At the HSE06 level, Rh2GeAs [Pmc21] shows a density of states N(E) averaged over approximately E_F ± 0.2 eV of 0.123 states/eV per atom. At the PBEsol level, AgBi3S5 [C2/m] (+3% biaxial strain in the (100) plane, other dimensions held) shows a strain energy per atom of 13.77 meV/atom and a mean in-plane stress (negative in compression) of 2.884 GPa. At the PBEsol level, BaLaNiSbO6 [Cm] shows a magnetic moment of 0.20 Bohr magnetons per atom. At the PBEsol level, Mn5Pd [P-62m] (remark: without LO-TO splitting) shows a highest-frequency Γ mode without LO–TO splitting of 287 1/cm.